* AuNiS₂ in R3̄m: DFT (PBEsol) lowest zone-center optical phonon frequency (negative if imaginary) 83.10 cm⁻¹
* TiPt2Se5Te in Cm, at 6 GPa: PBEsol+DMFT highest long-lived on-site d-electron moment in the paramagnetic (PM) phase 0.086 μB, largest instantaneous d-shell magnetic moment 1.508 μB, quasi-particle mass in units of the bare band mass 1.046
* AgCrNi₂ in P4/mmm: hybrid DFT (HSE06) N(E) within ~0.2 eV of EF 0.626 states/eV per atom, mean Fermi velocity ⟨vF⟩ 4.180 10⁵ m/s
* magnesium germanium nitride (MgGeN₂) in R3m: PET-MAD-S 1.6 (machine-learned potential) (remark: without LO-TO splitting) highest phonon wavenumber at q = 0 (without LO–TO splitting) 854 cm⁻¹
* Cd₅SSe₃Te in R3m, uniaxial [112̄0] strain of -2.4%: DFT (r2SCAN) computed min. direct gap 0.264 eV
* HfMo₂P₄Ta in Amm2, at the lattice parameters of TaNbMo₂P₄: DFT (r2SCAN) average nearest-neighbor distance 2.461 Å, ⟨dNN⟩ (Hf site, 6-fold coordination) 2.550 Å
* BiO₂SeY in Cmcm: MACE-MPA-0 (machine-learned potential) arithmetic mean of the Voigt and Reuss shear moduli 20.06 GPa, E_VRH 55.26 GPa, maximum zone-centre vibrational frequency of the computational cell 515.4 cm⁻¹, mixing enthalpy with respect to I4/mmm Bi₂O₂Se and I4/mmm Y₂O₂Se 5.403 meV/atom, Poisson's ratio (Voigt–Reuss–Hill average) 0.377, longitudinal acoustic velocity (polycrystalline average) 3.738 km s⁻¹
* CsRbLiSb in P21/m: SevenNet-0+D3(BJ) (machine-learned potential) (remark: doubtful: it relaxed to a cell whose proportions differ from the given one's by over 8%) volume per atom 40.5 Å³ per atom
* Cu₂S₃SeSnZn in P1: DFT (r2SCAN) enthalpy of formation -0.56 eV per atom
* Au₃Cu₂In in P6̄m2: DFT (PBEsol) elastic stiffness c44 40.92 GPa, Drude plasma energy ħω_p averaged over directions 6.940 eV, intraband plasma energy for polarisation parallel to the basal plane 7.074 eV, bare c-axis plasma frequency ωp,c 6.665 eV, direction-averaged ρλ 10.51 10⁻¹⁶ Ω m², ρλ figure of merit for basal-plane transport 9.633 10⁻¹⁶ Ω m²
* Al₃Cr in I4/mmm: DFT (r2SCAN) (remark: not the ground state) magnetic moment 0.52 Bohr magnetons per atom
* CsI₄K₂Tl in P2/m: hybrid DFT (HSE06) enthalpy of formation -1.48 eV per atom
* F₄NbRb₂ in I4/mmm: DFT (PBEsol) (remark: without LO-TO splitting) highest phonon wavenumber at q = 0 (without LO–TO splitting) 492 cm⁻¹
* Br₃I₅O₂W₂ in P1: vdW-DF2 enthalpy of formation -1.10 eV per atom
* Au₄Ga₄LaSc₂Y in C2/m: hybrid DFT (HSE06) volume per atom 20.4 Å³ per atom
* Sc2S in P4/nmm: hybrid DFT (HSE06) lowest zone-center optical phonon frequency (negative if imaginary) 121.1 cm⁻¹